First-principles data

glassy Se75Si17Ga8 | a learned potential | density ρ: 3.660 g cm⁻³ | atomic density (N): 31.681 atoms/nm³ | average coordination: 2.527
glassy Zn0.78Ga0.15In0.07O1.11 | r²SCAN+rVV10 (remark: a learned potential made the glass) | density ρ: 5.552 g cm⁻³ | E-modulus: 90.514 GPa | average coordination number of the cations: 4.228 | mean bond distance: 1.979 Å | energy of formation: -1.634 eV per atom
glassy Fe55Si45 | DFT-r2SCAN (remark: a learned potential made the glass; some cells are partly ordered) | density ρ: 6.16 g cm⁻³
glassy Se48As35In17 | r²SCAN+rVV10 (remark: a learned potential made the glass) | density ρ: 5.00 g cm⁻³